Relaxed structures from a DFT study of the reaction Si-CH3 + CH3OH → Si-OCH3 + CH4 of one molecule with one Si-CH3 bond in organosilicate glass (SiCOH) with one methyl group to each Si (modelled as Si22C22O33H66)

They can include metastable forms, forms that only their symmetry keeps from distorting, and reference structures, such as a clean host or a free molecule. Many lattices were held, and may come from another functional. Learned potentials proposed many of the starting structures, and made any amorphous part.

A cell of the film with the gas or its products, at a minimum along the reaction's path (23 C, 70 H, 34 O and 22 Si atoms), relaxed in r2SCAN+rVV10:
149
Lattice="11.7805 -0.0868 0.4694 -0.0951 12.0112 -0.5051 0.4679 -0.5009 11.1745" pbc="T T T"
O 1.023 5.586 0.026
H 6.113 7.134 0.03
O 0.807 10.889 0.094
Si 2.393 10.78 0.443
C 10.247 0.232 0.558
H 10.62 1.26 0.566
H 7.887 9.449 0.589
Si 2.53 5.614 0.667
H 2.956 1.169 0.755
O 2.923 7.141 1.03
C 8.746 8.898 0.987
H 7.196 11.803 1.007
H 10.074 3.701 1.134
O 7.089 2.718 1.191
H 9.098 5.169 1.234
C 3.166 0.388 1.491
H 8.36 8.016 1.509
H 9.937 -0.027 1.574
H 4.253 0.314 1.572
H 5.519 8.867 1.618
O 2.55 9.676 1.618
H 9.244 9.54 1.717
C 9.427 4.287 1.796
H 0.666 1.629 1.948
H 2.506 3.475 1.918
C 6.749 11.853 2.004
C 2.665 4.531 2.153
Si 3.178 8.275 2.174
H 6.419 10.854 2.299
H 5.969 0.493 2.438
Si 7.97 3.334 2.422
H 2.768 0.702 2.46
C 4.988 8.498 2.5
H 0.223 3.22 2.596
H 3.683 4.62 2.552
H 10.046 4.644 2.626
H 10.756 1.913 2.797
H 5.452 7.552 2.802
H 1.967 4.806 2.95
H 6.509 5.262 2.859
H 11.287 9.163 3.03
C 11.787 2.063 3.118
O 8.477 2.05 3.31
H 5.136 9.214 3.318
C 6.853 4.399 3.442
O 9.221 11.614 3.382
H 1.275 7.494 3.565
Si 8.003 0.554 3.735
C 2.329 7.741 3.726
H 5.974 3.831 3.764
H 9.79 8.586 3.787
C 10.684 9.196 3.944
H 2.827 6.849 4.123
H 3.26 11.185 4.236
Si 0.211 1.507 4.35
H 7.351 4.766 4.345
Si 10.286 10.932 4.411
H 4.53 0.47 4.487
H 2.381 8.511 4.499
H 11.263 8.733 4.75
O 1.733 1.786 4.847
H 7.584 9.017 4.774
O 11.746 -0.198 4.889
H 4.095 4.945 5.036
H 0.65 4.937 5.112
C 3.901 -0.015 5.24
O 7.258 0.64 5.185
H 1.339 9.944 5.4
H 6.588 10.329 5.419
H 4.467 11.566 5.494
C 7.228 9.486 5.698
O 10.926 2.125 5.816
O 9.636 11.004 5.914
Si 2.726 1.192 5.989
C 4.517 5.062 6.038
H 5.478 5.579 5.95
C 1.064 4.991 6.125
H 8.039 6.381 6.144
H 4.032 9.282 6.138
O 6.089 2.759 6.218
H 1.707 5.876 6.169
H 6.622 8.754 6.233
H 1.68 4.103 6.283
H 4.854 7.714 6.285
C 1.001 9.826 6.432
Si 7.124 1.558 6.503
O 3.495 2.459 6.639
H 3.841 5.687 6.623
C 4.179 8.41 6.784
H 1.192 8.801 6.756
Si 8.631 10.035 6.759
O 8.54 2.174 6.925
Si 4.761 3.443 6.86
H 3.217 7.912 6.934
H 11.695 9.87 6.906
O 1.805 0.52 7.154
Si 10.121 2.409 7.194
C 7.973 6.397 7.238
O 9.512 8.777 7.267
O 10.289 3.993 7.522
H 7.04 6.896 7.521
Si 1.715 11.141 7.493
H 7.932 5.363 7.589
O 10.833 6.556 7.579
O 6.503 0.649 7.699
Si 11.468 5.071 7.797
Si 9.424 7.295 7.929
O 3.272 10.917 7.934
O 4.758 8.775 8.035
O 8.104 10.842 8.076
H 10.678 0.342 8.394
H 1.503 7.667 8.443
O 4.961 3.646 8.457
C 10.686 1.41 8.621
H 2.831 6.538 8.826
O 0.838 11.302 8.839
H 11.699 1.683 8.927
H 7.747 3.659 8.885
Si 4.331 10.114 8.855
Si 6.998 -0.173 9.012
H 2.116 2.714 9.104
O 5.649 11.016 9.102
C 1.989 7.103 9.245
O 11.958 4.885 9.348
H 3.034 1.236 9.426
H 10.016 1.573 9.47
H 6.147 6.388 9.496
O 9.336 7.426 9.545
C 2.823 2.242 9.794
Si 4.365 3.237 9.917
C 7.971 3.673 9.954
Si 0.772 5.97 10.032
H 2.407 7.817 9.957
H 6.696 7.99 10.05
O 7.553 0.833 10.144
H 9.06 3.648 10.067
O 11.215 9.158 10.22
C 6.13 7.098 10.324
O 3.685 9.767 10.294
H 7.616 4.631 10.351
H 5.095 7.354 10.538
Si 11.902 10.58 10.619
O 5.517 2.408 10.713
O 4.062 4.623 10.712
H 2.319 2.157 10.763
Si 7.138 2.274 10.807
Si 10.304 7.917 10.761
H 9.838 -0.304 11.078
O 11.313 6.702 11.175

A cell of the film after the reaction, with the volatile product taken out (22 C, 66 H, 34 O and 22 Si atoms), relaxed in r2SCAN+rVV10:
144
Lattice="11.7805 -0.0868 0.4694 -0.0951 12.0112 -0.5051 0.4679 -0.5009 11.1745" pbc="T T T"
O 0.824 5.514 0.214
O 10.664 7.174 0.195
O 0.793 10.818 0.184
C 10.339 0.239 0.532
H 10.764 1.247 0.528
Si 2.396 10.818 0.468
C 5.041 8.274 0.579
H 5.601 9.215 0.573
H 7.851 9.599 0.699
H 2.691 1.231 0.759
Si 2.337 5.583 0.842
H 5.734 7.473 0.864
H 9.931 3.596 0.973
H 9.041 5.114 1.145
C 8.671 9.017 1.126
H 7.038 11.675 1.113
O 6.859 2.841 1.21
H 4.171 0.528 1.385
O 2.589 7.094 1.356
C 3.08 0.48 1.453
H 10.009 0.018 1.553
O 2.742 9.714 1.606
C 9.355 4.209 1.675
H 8.231 8.176 1.672
Si 3.598 8.319 1.742
H 9.197 9.653 1.838
H 0.625 1.701 2.045
H 2.429 3.37 1.98
C 6.625 11.754 2.123
C 2.604 4.416 2.241
Si 7.894 3.327 2.385
H 2.782 0.758 2.468
H 3.659 4.502 2.533
H 10.04 4.524 2.469
H 6.335 10.757 2.469
H 5.819 0.359 2.562
H 0.133 3.274 2.698
H 10.702 1.936 2.879
H 11.175 9.228 3.005
H 1.995 4.658 3.117
H 6.636 5.335 3.063
O 8.397 1.98 3.175
C 11.726 2.112 3.212
C 4.099 8.161 3.52
O 9.117 11.626 3.505
C 6.947 4.404 3.552
H 4.642 7.226 3.702
Si 7.905 0.553 3.772
H 4.744 8.991 3.831
H 6.048 3.886 3.896
H 9.775 8.586 3.882
C 10.653 9.232 3.968
H 3.163 11.234 4.071
H 3.216 8.162 4.17
H 7.535 4.662 4.441
H 4.479 0.499 4.477
Si 10.231 10.947 4.487
H 11.323 8.78 4.706
O 11.676 -0.162 4.946
Si 11.924 1.455 4.909
H 3.903 4.599 4.853
H 7.552 9.045 4.902
O 1.655 1.812 4.977
C 3.82 -0.041 5.164
O 7.15 0.804 5.196
H 0.605 5.045 5.324
H 1.529 9.7 5.383
H 4.358 11.438 5.376
H 6.619 10.447 5.45
H 5.255 5.45 5.616
C 4.315 4.927 5.813
C 7.187 9.576 5.79
O 10.841 2.156 5.892
Si 2.685 1.122 6.032
O 9.641 10.987 6.015
H 3.609 5.63 6.251
H 6.509 8.911 6.325
O 6.072 2.881 6.429
C 0.958 5.03 6.361
H 7.647 6.68 6.39
H 4.128 8.74 6.377
C 1.157 9.594 6.408
H 1.542 4.116 6.502
H 1.618 5.893 6.496
Si 7.046 1.61 6.586
O 3.496 2.33 6.743
H 5.118 7.326 6.81
H 1.441 8.604 6.774
Si 4.63 3.478 6.896
H 11.843 9.539 6.852
Si 8.591 10.083 6.875
O 8.489 2.104 7.068
O 1.801 0.361 7.172
C 4.396 8.05 7.184
Si 10.064 2.399 7.295
O 9.407 8.804 7.435
H 7.905 5.367 7.545
C 7.793 6.45 7.451
H 3.5 7.514 7.509
Si 1.786 10.959 7.47
O 10.167 3.987 7.63
O 6.397 0.63 7.708
O 10.666 6.557 7.76
O 3.368 10.765 7.84
Si 11.312 5.079 7.974
H 6.896 6.756 8.002
Si 9.273 7.329 8.105
O 8.086 10.955 8.162
O 4.994 8.739 8.278
H 10.669 0.351 8.509
O 4.676 3.896 8.468
H 1.368 7.596 8.631
C 10.712 1.425 8.703
O 0.934 11.072 8.842
H 11.75 1.684 8.931
H 7.528 3.849 8.923
Si 4.393 10.113 8.906
Si 6.948 -0.084 9.062
H 1.914 2.868 9.148
H 2.667 6.455 9.083
O 5.635 11.097 9.213
H 2.848 1.387 9.393
O 11.755 4.866 9.536
C 1.824 7.045 9.46
H 10.103 1.634 9.588
O 9.188 7.463 9.724
C 2.636 2.376 9.808
Si 4.168 3.391 9.937
C 7.784 3.847 9.986
O 7.461 1.005 10.134
H 8.875 3.825 10.062
Si 0.583 5.926 10.234
H 2.223 7.776 10.166
O 11.172 9.096 10.333
O 3.622 9.827 10.285
H 7.432 4.796 10.409
O 5.355 2.524 10.64
H 5.181 7.575 10.728
Si 11.936 10.496 10.653
H 2.143 2.25 10.778
Si 6.973 2.417 10.807
O 3.877 4.729 10.828
Si 10.193 7.931 10.919
H 9.93 -0.264 11.05

A cell of the film after the reaction, with the volatile product taken out (22 C, 66 H, 34 O and 22 Si atoms), relaxed in r2SCAN+rVV10:
144
Lattice="11.7805 -0.0868 0.4694 -0.0951 12.0112 -0.5051 0.4679 -0.5009 11.1745" pbc="T T T"
O 0.927 5.616 -0.025
O 0.751 10.753 0.155
C 10.344 0.241 0.466
H 10.788 1.241 0.479
Si 2.339 10.815 0.518
H 7.8 9.457 0.594
Si 2.4 5.704 0.674
H 2.637 1.237 0.763
O 2.698 7.257 1.029
C 8.649 8.881 0.977
H 7.059 11.779 1.023
H 10.007 3.661 1.071
H 5.446 8.958 1.066
O 6.981 2.788 1.171
H 9.08 5.16 1.173
H 4.09 0.525 1.439
H 9.988 0.016 1.477
C 2.997 0.493 1.478
H 8.246 8.007 1.5
C 9.386 4.272 1.735
H 9.169 9.508 1.703
O 2.623 9.79 1.744
H 5.525 7.371 1.839
C 5.13 8.389 1.945
H 0.631 1.619 1.999
H 2.38 3.591 1.964
Si 3.283 8.339 2.109
C 2.534 4.652 2.182
H 6.213 10.931 2.341
H 5.864 0.58 2.409
Si 7.92 3.352 2.387
C 6.701 -0.114 2.518
H 2.681 0.788 2.483
H 10.027 4.613 2.556
H 3.552 4.751 2.58
H 0.205 3.199 2.686
H 10.723 1.924 2.831
H 5.599 8.836 2.828
H 1.836 4.943 2.972
H 6.571 5.337 2.964
H 11.121 9.104 3.03
O 8.429 2.039 3.228
C 11.752 2.044 3.173
O 9.089 11.595 3.356
C 6.864 4.413 3.476
Si 7.905 0.581 3.715
H 5.952 3.879 3.763
C 2.785 7.87 3.825
H 9.614 8.561 3.793
H 1.697 7.792 3.929
C 10.519 9.157 3.944
H 3.221 6.905 4.102
H 3.264 11.285 4.088
H 4.509 0.607 4.428
H 7.383 4.685 4.402
Si 10.137 10.901 4.399
H 3.143 8.606 4.553
H 11.089 8.694 4.756
O 11.608 -0.245 4.902
Si 11.885 1.368 4.869
O 1.588 1.702 5.006
H 0.453 5.029 5.014
H 3.961 4.968 5.05
H 7.315 8.813 4.991
C 3.902 0.049 5.148
O 7.189 0.744 5.171
H 1.237 9.94 5.279
H 6.537 10.37 5.323
H 4.486 11.571 5.349
O 10.766 2.09 5.794
C 7.015 9.502 5.79
H 5.372 5.612 5.906
O 9.466 10.985 5.887
Si 2.717 1.145 6.034
C 0.924 5.037 6.003
C 4.409 5.109 6.038
H 1.591 5.903 6.044
H 1.525 4.128 6.095
H 8.096 6.288 6.078
O 6.017 2.827 6.29
C 1.024 9.683 6.321
H 6.27 8.994 6.411
Si 7.032 1.596 6.529
H 1.353 8.655 6.492
H 3.759 5.774 6.613
O 3.424 2.468 6.655
Si 8.482 10.039 6.777
Si 4.656 3.496 6.885
H 11.718 9.624 6.929
O 8.444 2.165 7.028
O 1.992 0.341 7.249
Si 10.037 2.405 7.207
C 7.907 6.374 7.154
H 6.959 6.902 7.285
O 9.382 8.782 7.259
O 10.211 3.996 7.499
Si 1.825 10.888 7.453
H 7.808 5.363 7.555
O 10.731 6.571 7.605
O 6.388 0.639 7.676
Si 11.387 5.084 7.745
O 3.356 10.451 7.82
Si 9.306 7.297 7.912
O 8.029 10.887 8.098
H 10.603 0.344 8.409
H 1.338 7.733 8.408
O 4.818 3.736 8.483
O 4.953 8.501 8.501
C 10.702 1.417 8.599
H 11.761 1.63 8.776
H 2.705 6.661 8.776
O 0.99 11.056 8.833
H 7.57 3.75 8.873
H 5.361 6.525 8.895
Si 6.903 -0.14 9.01
Si 4.378 9.947 8.962
H 1.981 2.867 9.14
O 5.577 11.027 9.11
C 1.841 7.181 9.207
O 11.942 4.871 9.27
H 2.844 1.357 9.447
C 5.408 7.489 9.408
H 10.15 1.647 9.516
O 9.168 7.448 9.527
H 6.444 7.683 9.714
C 2.672 2.367 9.827
Si 4.24 3.323 9.949
C 7.814 3.759 9.938
H 2.218 7.903 9.934
H 8.904 3.747 10.03
Si 0.671 5.982 9.971
O 7.434 0.908 10.116
O 11.127 9.112 10.22
H 4.764 7.437 10.29
H 7.453 4.708 10.353
O 3.659 9.801 10.398
Si 11.928 10.477 10.601
O 5.388 2.463 10.718
Si 10.178 7.891 10.735
H 2.161 2.294 10.793
Si 7.013 2.338 10.792
O 3.99 4.716 10.765
H 9.95 -0.244 10.965
O 11.154 6.636 11.097

A cell of the film after the gas was taken out (22 C, 66 H, 33 O and 22 Si atoms), relaxed in r2SCAN+rVV10:
143
Lattice="11.7805 -0.0868 0.4694 -0.0951 12.0112 -0.5051 0.4679 -0.5009 11.1745" pbc="T T T"
O 1.023 5.616 0.062
O 0.8 10.805 0.325
C 10.41 0.269 0.587
H 10.855 1.268 0.6
Si 2.386 10.866 0.701
Si 2.488 5.726 0.774
H 7.861 9.391 0.751
H 5.415 9.019 0.905
H 2.723 1.289 0.993
C 8.741 8.86 1.125
H 7.186 11.733 1.142
O 7.144 2.784 1.248
H 10.165 3.644 1.166
O 2.736 7.28 1.151
H 9.266 5.16 1.291
H 10.054 0.047 1.599
H 5.596 7.426 1.645
C 3.055 0.529 1.705
H 4.149 0.533 1.68
H 8.387 7.977 1.667
C 9.552 4.255 1.838
C 5.212 8.44 1.812
H 9.25 9.518 1.831
O 2.667 9.808 1.902
H 0.719 1.566 2.14
H 2.479 3.607 2.063
Si 3.395 8.369 2.178
C 2.63 4.669 2.278
H 6.012 0.637 2.454
Si 8.068 3.353 2.472
H 6.262 10.988 2.469
C 6.809 -0.094 2.618
H 5.788 8.881 2.633
H 2.735 0.82 2.709
H 10.194 4.569 2.669
H 3.649 4.772 2.673
H 0.366 3.159 2.836
H 10.834 1.933 3.002
H 6.717 5.346 3.015
H 1.933 4.962 3.069
H 11.208 9.124 3.135
O 8.56 2.041 3.327
C 11.873 2.014 3.326
C 7.013 4.433 3.546
O 9.178 11.59 3.49
Si 8.011 0.594 3.821
H 6.103 3.905 3.849
C 3.064 7.893 3.934
H 9.726 8.532 3.909
H 1.991 7.773 4.119
C 10.616 9.15 4.057
H 3.557 6.95 4.188
H 3.366 11.24 4.228
H 4.608 0.56 4.537
H 7.537 4.726 4.463
Si 10.217 10.882 4.534
Si 0.215 1.423 4.552
H 3.441 8.656 4.626
H 11.211 8.691 4.854
H 7.43 8.944 4.926
O 11.69 -0.27 5.062
H 4.003 4.913 5.131
H 0.464 5.043 5.09
O 1.692 1.65 5.182
C 4.016 0.007 5.272
O 7.279 0.786 5.265
H 1.348 9.911 5.414
H 6.567 10.418 5.388
H 4.613 11.534 5.463
C 7.071 9.53 5.782
O 10.877 2.079 5.93
H 5.381 5.635 5.983
O 9.53 10.948 6.02
H 1.588 4.175 6.148
C 0.968 5.073 6.064
C 4.44 5.092 6.119
H 1.619 5.952 6.072
Si 2.849 1.101 6.184
H 6.332 8.921 6.311
O 6.143 2.891 6.391
H 7.603 6.626 6.428
C 1.049 9.702 6.447
Si 7.128 1.635 6.625
H 3.754 5.731 6.68
H 1.242 8.646 6.65
O 3.563 2.43 6.783
Si 8.492 10.016 6.863
Si 4.758 3.506 6.993
H 11.748 9.772 6.989
O 8.548 2.16 7.145
Si 10.14 2.385 7.338
H 8.201 5.202 7.29
O 2.168 0.293 7.42
C 7.908 6.248 7.411
O 9.324 8.723 7.361
O 10.319 3.972 7.637
Si 1.916 10.837 7.605
O 10.752 6.562 7.701
O 6.446 0.682 7.751
Si 11.462 5.101 7.841
H 5.134 7.925 7.878
O 3.404 10.27 7.97
H 7.038 6.283 8.072
Si 9.318 7.254 8.054
O 7.996 10.852 8.175
H 10.648 0.312 8.546
H 1.433 7.787 8.547
O 4.922 3.772 8.586
C 10.795 1.382 8.724
H 11.866 1.553 8.874
H 2.794 6.695 8.881
C 5.321 8.325 8.879
H 7.688 3.841 8.987
H 6.404 8.429 9.011
O 1.08 11.05 8.979
Si 6.931 -0.099 9.093
Si 4.471 9.943 9.153
O 5.563 11.151 9.211
H 2.106 2.855 9.268
C 1.941 7.216 9.33
O 12.054 4.912 9.352
H 3.007 1.369 9.59
H 4.972 7.578 9.6
H 10.276 1.643 9.651
O 9.249 7.454 9.667
C 2.812 2.38 9.958
C 7.96 3.795 10.043
Si 4.362 3.369 10.062
H 9.052 3.758 10.109
Si 0.771 6.003 10.073
H 2.328 7.921 10.069
O 7.529 0.94 10.174
O 11.2 9.131 10.368
H 7.631 4.734 10.508
O 3.715 9.896 10.58
Si 11.999 10.5 10.745
O 5.525 2.534 10.835
H 2.307 2.307 10.927
Si 7.148 2.37 10.878
O 4.093 4.766 10.867
Si 10.263 7.895 10.868
H 10.016 -0.216 11.086
O 11.252 6.643 11.207

A cell of the film with the gas or its products, at a minimum along the reaction's path (23 C, 70 H, 34 O and 22 Si atoms), relaxed in r2SCAN+rVV10:
149
Lattice="11.0894 -0.0019 -0.0105 -0.0254 12.0279 0.3979 -0.02 0.3939 12.4046" pbc="T T T"
H 0.076 2.137 0.079
C 0.188 3.225 0.113
H 10.274 3.647 0.205
H 10.262 6.295 0.238
Si 4.276 3.439 0.423
O 7.491 11.806 0.556
H 6.342 2.179 0.68
O 4.994 4.849 0.783
H 7.148 0.329 0.863
H 4.93 1.091 0.868
H 3.907 9.431 0.917
C 5.328 2.086 1.084
O 2.829 3.36 1.147
Si 6.276 8.748 1.083
H 4.942 10.809 1.341
O 5.957 7.163 1.367
Si 1.284 3.725 1.499
C 4.77 9.743 1.518
Si 1.924 6.758 1.663
H 10.87 11.732 1.735
O 1.152 5.328 1.779
Si 4.983 6.007 1.928
O 3.474 6.577 2.082
O 7.51 9.133 2.074
H 5.389 2.204 2.171
H 9.028 2.657 2.174
H 7.694 3.814 2.331
H 9.373 4.387 2.31
H 9.733 6.906 2.266
H 1.177 10.782 2.271
H 0.297 8.471 2.393
H 0.981 0.413 2.47
H 4.513 9.612 2.576
C 0.437 11.516 2.597
C 8.714 3.589 2.66
H 8.165 6.293 2.782
C 1.194 7.999 2.797
O 0.886 2.935 2.86
H 1.932 8.784 2.99
H 7.227 11.329 3.01
C 9 6.935 3.072
H 6.076 0.49 3.212
Si 8.357 8.63 3.357
C 5.479 5.379 3.587
O 9.561 9.684 3.567
H 6.551 5.242 3.729
H 4.995 4.416 3.79
H 0.928 7.559 3.764
C 6.767 11.751 3.907
O 9.567 0.147 4.044
H 9.461 6.504 3.962
Si 10.496 10.936 3.996
H 5.143 6.078 4.361
H 6.209 10.939 4.377
Si 0.826 2.978 4.489
Si 8.819 3.322 4.486
Si 8.079 0.408 4.638
H 3.732 11.949 4.641
H 1.569 5.317 4.716
O 7.377 8.63 4.666
H 4.462 1.445 4.807
O 7.922 2.012 4.829
H 2.927 4.19 4.832
O 10.37 3.151 4.935
O 1.359 1.548 5.044
C 3.978 0.517 5.136
C 1.883 4.351 5.126
O 0.294 10.451 5.27
O 8.193 4.515 5.383
H 10.551 6.439 5.678
H 2.713 8.827 6.01
Si 2.438 0.89 6.066
H 4.676 11.994 6.14
H 1.86 4.415 6.218
Si 7.363 8.303 6.257
O 7.416 6.7 6.506
O 7.929 11.766 6.508
H 1.336 7.858 6.558
Si 8.482 5.482 6.654
C 10.241 6.048 6.652
H 4.958 8.404 6.699
C 1.932 8.75 6.775
H 5.683 10.023 6.779
Si 0.887 10.264 6.761
H 10.894 5.206 6.901
O 8.718 8.93 6.905
C 5.834 8.969 7.032
O 1.778 11.575 7.132
H 5.911 1.323 7.339
O 2.776 1.924 7.281
H 10.41 6.83 7.395
H 2.41 8.605 7.746
O 10.8 10.163 7.878
O 9.111 1.23 8.004
O 8.162 4.702 8.05
H 4.118 5.881 8.058
H 5.889 8.888 8.124
Si 7.954 12.139 8.088
C 6.301 0.717 8.165
Si 9.347 9.558 8.252
O 0.46 2.118 8.468
H 5.308 4.641 8.454
Si 2.06 2.199 8.722
H 5.571 11.925 8.738
O 8.385 10.738 8.832
C 4.648 5.399 8.888
H 6.309 1.36 9.048
Si 10.12 1.784 9.155
O 2.412 3.714 9.191
H 3.731 8.246 9.329
H 5.28 6.152 9.366
O 9.451 8.41 9.381
Si 8.769 4.601 9.561
O 9.507 3.168 9.745
O 9.855 5.802 9.756
H 3.77 0.968 9.946
C 2.675 0.98 9.965
Si 3.423 4.653 10.043
O 0.711 7.549 10.138
H 2.291 12.001 10.128
Si 10.2 7.295 10.297
C 3.413 8.476 10.349
H 3.089 9.522 10.38
H 10.63 11.602 10.429
C 10.378 0.532 10.487
H 6.645 4.004 10.664
C 7.451 4.723 10.842
O 2.558 5.79 10.825
H 6.993 5.716 10.887
H 2.366 1.234 10.984
Si 2.097 7.345 10.959
H 4.293 8.378 10.995
H 7.349 11.979 10.957
H 9.505 0.366 11.122
H 0.114 0.831 11.15
H 7.326 1.652 11.084
O 4.113 3.731 11.208
H 6.765 8.36 11.19
H 6.086 9.988 11.162
H 5.89 0.6 11.28
C 6.988 0.631 11.317
H 0.571 3.955 11.556
H 7.77 9.748 11.624
C 6.765 9.325 11.708
H 7.872 4.517 11.833
C 9.69 7.434 12.058
H 8.623 7.239 12.197
O 1.817 7.669 12.527
H 9.913 8.423 12.472

A cell of the film with the gas or its products, at a minimum along the reaction's path (23 C, 70 H, 34 O and 22 Si atoms), relaxed in r2SCAN+rVV10:
149
Lattice="11.0894 -0.0019 -0.0105 -0.0254 12.0279 0.3979 -0.02 0.3939 12.4046" pbc="T T T"
H 4.565 0.951 0.125
C 0.4 3.163 0.136
H 10.48 3.572 0.206
Si 4.366 3.377 0.276
C 5.24 1.77 0.391
O 7.813 11.662 0.446
C 8.492 0.775 0.591
O 5.304 4.591 0.837
H 9.518 0.545 0.906
Si 6.247 8.72 0.937
H 3.875 9.415 1.046
H 7.961 10.895 1.025
O 6.087 7.091 1.083
O 3.023 3.325 1.195
O 3.552 6.506 1.308
H 7.942 1.191 1.442
H 5.603 1.588 1.406
Si 1.471 3.633 1.561
Si 1.955 6.665 1.554
C 4.774 9.596 1.645
Si 5.05 5.977 1.654
H 4.963 10.675 1.658
O 7.57 9.148 1.833
O 1.311 5.218 1.928
H 0.321 11.051 1.93
H 9.346 2.744 2.023
H 7.95 3.831 2.109
H 9.901 6.989 2.086
H 0.219 0.612 2.321
H 9.602 4.471 2.268
H 8.319 6.285 2.422
C 8.948 3.634 2.519
H 1.924 8.878 2.621
H 4.571 9.278 2.675
C 9.094 6.944 2.819
O 1.081 2.798 2.896
C 1.635 7.864 2.911
H 7.15 11.54 2.938
C 0.427 11.585 2.881
Si 8.378 8.595 3.146
H 0.587 7.892 3.219
H 1.479 11.545 3.181
H 5.901 0.393 3.382
O 9.544 9.669 3.446
C 5.264 5.726 3.464
H 6.282 5.43 3.735
H 9.486 6.486 3.731
H 4.586 4.944 3.824
H 2.233 7.591 3.789
C 6.706 11.725 3.918
H 5.037 6.646 4.015
Si 10.437 10.821 4.164
Si 8.919 3.3 4.329
H 6.29 10.776 4.267
O 7.338 8.494 4.4
Si 0.912 2.843 4.521
O 7.983 2.007 4.592
Si 7.94 0.394 4.722
H 1.739 5.145 4.77
H 4.359 1.212 4.856
O 10.436 3.069 4.865
H 3.785 11.585 4.944
O 9.427 11.877 4.868
O 1.354 1.39 5.1
H 3.024 3.956 5.056
C 1.966 4.18 5.234
O 8.277 4.522 5.178
C 3.954 0.309 5.329
O 0.272 10.143 5.32
H 10.595 6.435 5.542
Si 7.282 8.24 6.009
Si 2.379 0.723 6.176
H 1.684 7.875 6.203
H 4.855 8.229 6.203
H 1.836 4.275 6.316
O 7.455 6.668 6.357
H 5.494 9.872 6.43
H 4.691 11.972 6.422
Si 8.528 5.452 6.486
C 10.269 6.073 6.524
O 7.412 12.047 6.62
C 5.662 8.815 6.654
O 8.536 9.053 6.66
H 10.946 5.27 6.83
Si 0.814 10.076 6.848
C 1.878 8.577 7.019
H 2.939 8.839 7.001
H 10.389 6.893 7.236
O 1.641 11.432 7.212
O 2.718 1.778 7.371
H 5.605 8.68 7.74
O 8.188 4.599 7.833
O 9.109 1.178 7.888
O 10.654 9.999 7.878
H 3.835 6.27 8.036
H 1.664 8.06 7.958
Si 9.137 9.5 8.097
Si 7.814 12.19 8.186
H 5.133 5.12 8.382
H 6.097 1.748 8.482
O 0.398 2.199 8.459
Si 1.993 2.268 8.747
O 8.256 10.705 8.717
C 6.41 0.744 8.791
C 4.395 5.785 8.844
O 2.381 3.82 9.038
Si 10.06 1.753 9.081
O 9.073 8.243 9.113
H 5.528 12.1 9.071
Si 8.661 4.521 9.394
H 4.939 6.565 9.387
H 3.301 8.651 9.51
O 9.741 5.72 9.638
O 9.361 3.088 9.697
H 6.672 0.769 9.856
Si 3.224 4.878 9.939
C 2.553 1.187 10.134
Si 9.861 7.26 10.146
O 0.341 7.696 10.107
H 3.646 1.223 10.198
H 10.771 11.611 10.242
C 10.295 0.426 10.336
H 6.474 3.933 10.341
H 2.232 12.176 10.353
H 6.764 5.665 10.501
C 7.242 4.683 10.55
C 2.984 8.685 10.555
O 2.204 5.921 10.662
H 2.619 9.696 10.765
H 6.261 8.707 10.905
Si 1.694 7.436 10.964
H 2.152 1.501 11.102
O 3.965 4.048 11.123
H 9.316 12.088 11.13
H 10.913 0.741 11.181
H 3.865 8.512 11.182
H 5.901 10.405 11.266
H 7.554 9.821 11.354
H 0.805 3.925 11.601
H 7.577 4.536 11.584
C 6.516 9.548 11.56
C 9.199 7.386 11.85
H 8.126 7.182 11.903
H 6.078 2.114 12.12
H 8.52 1.93 12.21
H 9.386 8.37 12.291
H 0.287 2.469 12.47
H 9.708 6.641 12.469
O 1.3 7.56 12.544
